DFT results

tetragonal Ti$_2$Nb$_2$WRu$_3$ [P4mm, tetragonal], P4mm ordering, 33% unlike pairs | r²SCAN | a-axis length 3.131 Å | lattice parameter c 12.60 Å | ρ 10.34 g cm⁻³ | mean distance to the closest neighbouring atom 2.697 Å
rhombohedral Ba$_4$IrO$_6$ [R$\bar{3}$c, rhombohedral] | r²SCAN | a-axis length 10.25 Å | lattice parameter c 12.62 Å | ρ 7.260 g cm⁻³ | mean distance to the closest neighbouring atom 2.306 Å
rhombohedral InGa$_4$As$_3$Bi$_2$ [R3m, rhombohedral] | r²SCAN | a-axis length 4.265 Å | lattice parameter c 52.39 Å | ρ 6.255 g cm⁻³ | mean distance to the closest neighbouring atom 2.559 Å
cubic HfPd$_7$ [Fm$\bar{3}$m, cubic], pressurized to 3 GPa | r²SCAN | a-axis length 7.858 Å | ρ 12.64 g cm⁻³ | mean distance to the closest neighbouring atom 2.778 Å | shortest Hf–neighbor distance in the first coordination shell 2.778 Å | d$_{max}$ from Hf to its first coordination shell 2.778 Å | ΔV/V$_0$ -1.513 %